Compound	Space group	System	Method	Remark	Result
SrGe$_{2}$Br$_{6}$	C2/m	-	Hartree-Fock	-	median photon energy hν for optical transitions 12.43 eV
WTeO$_{6}$	R-3	-	DFT (PBEsol)	-	median photon energy hν for optical transitions 4.750 eV
TlYbF$_{3}$	Pm-3m	-	HLE17	4f levels left out	median photon energy hν for optical transitions 9.594 eV
SiSSe	P2$_{1}$/c	-2% uniaxial strain along [001]	rev-vdW-DF2	-	median photon energy hν for optical transitions 5.927 eV; energy relative to the unstrained structure 1.481 meV per atom; tension-positive uniaxial stress -0.872 GPa